DFT results

According to PBEsol ΔSCF on HSE06 geometries, a Si atom (bonded to 1 O at 1.66 Å, 1 N at 1.80 Å and 2 Si at 2.37 to 2.45 Å; 0.8 Å into the Si from the interface) in a stack of Si2N2O on Si(001) (remark: atoms' shifts narrowly missed their lab check; one small model of the interface; the frozen core made Si's shifts 12% too large in test molecules) has a core-level Si 2p binding-energy shift (relative to the mean line inside the Si) of 1.78 eV, an initial-state part of the Si 2p shift (relative to the mean line inside the Si) of 1.30 eV and a final-state (screening) part of the Si 2p shift (relative to the mean line inside the Si) of 0.48 eV.
According to PBEsol ΔSCF on HSE06 geometries, a Si atom (bonded to 4 Si at 2.35 to 2.42 Å; 1.3 Å from the defect's centre; 0.5 Å into the Si from the interface) at an O vacancy (charge 0; 0.6 Å into the amorphous SiO2 from the interface) in a stack of SiO2 on Si(110) (remark: atoms' shifts narrowly missed their lab check; one small model of the interface; the frozen core made Si's shifts 12% too large in test molecules) has a core-level Si 2p binding-energy shift (relative to the same atom without the defect) of -0.58 eV, an initial-state part of the Si 2p shift (relative to the same atom without the defect) of -0.34 eV and a final-state (screening) part of the Si 2p shift (relative to the same atom without the defect) of -0.24 eV.
According to HSE06 ΔSCF, a Si atom (bonded to 4 C at 1.84 to 1.87 Å; bonded to the added C; 3.5 Å into the 4H-SiC from the interface at the C face (000-1) of 4H-SiC) at interstitial C (charge +2; 5.3 Å into the 4H-SiC from the interface at the C face (000-1) of 4H-SiC) in a stack of SiO2/4H-SiC (polar faces) (remark: atoms' shifts narrowly missed their lab check; one small model of the interface; the frozen core made Si's shifts 12% too large in test molecules) has a core-level Si 2p binding-energy shift (relative to the mean line inside the 4H-SiC without the defect) of 1.27 eV.
At the PBEsol ΔSCF on HSE06 geometries level, the mean line of the regular Si atoms inside the amorphous SiO2 on the channel's lower face in a stack of HfO2/SiO2 on Si(110) (remark: one small model of the interface; the frozen core made Si's shifts 12% too large in test molecules; includes this model's interface dipole) shows a core-level Si 2p binding-energy shift (relative to the mean line inside the Si) of 3.05 eV.
According to PBEsol ΔSCF on r2SCAN geometries, Al on Si's site next to S on Si's site in diamond cubic Si (Fd-3m) (charge +1, atom: Si with 3 Si at 2.35 to 2.37 Å and 1 S at 2.39 Å, 2.4 Å from the defect) (remark: such values missed their lab check; one k-point can split like atoms by about 0.3 eV; the frozen core may make Si's shifts 10 to 20% too large; less sure, as charge may have moved towards the hole) has a core-level Si 2p binding-energy shift (relative to the perfect crystal) of 1.14 eV.
At the HSE06 ΔSCF on r2SCAN geometries level, Si on Y's site next to interstitial O in cubic Y2O3 (Ia-3) (charge -1, on the Y site with 6 O at 2.25 to 2.33 Å, atom: Si with 4 O at 1.63 to 1.66 Å, part of the defect) (remark: such values missed their lab check; the frozen core may make Si's shifts 10 to 20% too large) shows a core-level Si 2p binding-energy shift (relative to Si on Y's site at charge +1) of -0.59 eV.
According to r2SCAN ΔSCF on HSE06 geometries, a Si atom (bonded to 3 N at 1.73 to 1.83 Å and 1 Si at 2.35 Å; 1.4 Å into the amorphous Si4O5N2 from the interface) in a stack of Si4O5N2 layer on the (001) surface of silicon (remark: atoms' shifts narrowly missed their lab check; one small model of the interface; the frozen core made Si's shifts 12% too large in test molecules; includes this model's interface dipole) has a core-level Si 2p binding-energy shift (relative to the mean line inside the Si) of 2.57 eV.
According to HSE06 ΔSCF on r2SCAN geometries, the P-vacancy pair (PSi–VO) in alpha-quartz SiO2 (charge -1, atom: Si with 4 O at 1.63 to 1.88 Å and 1 P at 2.33 Å, 1.2 Å from the defect) (remark: such values missed their lab check; the frozen core may make Si's shifts 10 to 20% too large) has a core-level Si 2p binding-energy shift (relative to the perfect crystal) of -1.77 eV.